Task: estimate the r2SCAN meta-GGA result for a periodically ordered alloy containing 1 Ge_Si per 16 Si lattice sites in Si (Fd-3m) (Si15Ge (F-43m), uncharged cell, pure shear stress on (111) along [11-2], other stresses zero).
Answer: change in volume when sheared to 35% strain -4.5 %, change in volume when sheared to 38.5% strain -5.5 %, change in volume when sheared to 42% strain -6.4 % and change in volume when sheared to 45.5% strain -7.7 %

Task: estimate the r2SCAN-D4//ωB97X-D3(BJ) result for gaseous SiH3(NMe2) (name: (dimethylamino)silane) (remark: not checked against measurements).
Answer: ionisation energy (vertical) 8.26 eV and adiabatic ionization energy 7.83 eV